Calculated properties

1. monoclinic Mg5CuO6 (space group P2/m, monoclinic): RPBE calculated band gap 0.00 eV